Simulation summary

With rev-vdW-DF2, we obtain for SiCl4 adsorbed on bare WC(0001), ending in W (coverage 1.14 per nm², intact) (remark: at best metastable, as a reacted form is lower in r2SCAN+rVV10) a shortest bond from adsorbate Cl to surface W of 2.68 Å.

With r2SCAN+rVV10, we obtain for Cl2 on a (2×1)-O overlayer at threefold hollows on W(110), θ_O = 1/2 ML (coverage 0.88 per nm², reacted: split into 2 × Cl (on W), 1 Cl-Cl bond opened) a shortest bond from adsorbate Cl to surface W of 2.47 Å.